ordered WS₁.₅Te₀.₅, 2D form by GAM (remark: doubtful) -> ionization energy 5.69 eV